Task: estimate the rev-vdW-DF2 result for orthorhombic magnesium hydroxide (Mg(OH)2) (Cmc21).
Answer: magnetization M 0.0 Bohr magnetons per atom

Q: What does DFT (r2SCAN) give for monoclinic ThCH (C2/m)?
A: The magnetization M is 0.0 Bohr magnetons per atom.

Task: estimate the r2SCAN+rVV10 result for hexagonal KCaBi (P-62m).
Answer: magnetization M 0.0 Bohr magnetons per atom

Q: What does r2SCAN+D4 give for triclinic (SO2)(SF3)(SO3F) (P1)?
A: The magnetization M is 0.0 Bohr magnetons per atom.

Task: estimate the r2SCAN+U result for ZnMnF4 (Cmmm).
Answer: magnetization M 0.0 Bohr magnetons per atom

Task: estimate the DFT (r2SCAN) result for orthorhombic SrBe(CN2)2 (Pbcn).
Answer: magnetization M 0.0 Bohr magnetons per atom

Task: estimate the optB86b-vdW result for hexagonal sodium bifluoride (NaHF2) (P63/mmc).
Answer: magnetization M 0.0 Bohr magnetons per atom

Task: estimate the DFT (r2SCAN) result for Sc2W3O12 (R3).
Answer: magnetization M 0.0 Bohr magnetons per atom

Q: What does DFT (r2SCAN) give for rhombohedral Cs3TlF6 (R-3c)?
A: The magnetization M is 0.0 Bohr magnetons per atom.

Q: What does DFT (PBE) give for orthorhombic Hf2TaFe3Sb3 (Imm2)?
A: The magnetization M is 0.2 Bohr magnetons per atom.

Task: estimate the r2SCAN+D4 result for triclinic HAsOI2 (P-1).
Answer: magnetization M 0.0 Bohr magnetons per atom

Task: estimate the DFT (r2SCAN) result for Ca3Pt2Cu2Si4 (Immm).
Answer: magnetization M 0.0 Bohr magnetons per atom

Q: What does DFT (r2SCAN) give for rhombohedral FeCr2TiO6 (R3)?
A: The magnetization M is 0.4 Bohr magnetons per atom.

Task: estimate the DFT (r2SCAN) result for tetragonal Cs3RhPb4 (P4/mmm).
Answer: magnetization M 0.0 Bohr magnetons per atom

Q: What does r2SCAN+rVV10 give for trigonal sodium yttrium oxide (NaYO2) (P3m1)?
A: The magnetization M is 0.0 Bohr magnetons per atom.

Task: estimate the r2SCAN+rVV10 result for orthorhombic SnI2F2 (Cmce).
Answer: magnetization M 0.0 Bohr magnetons per atom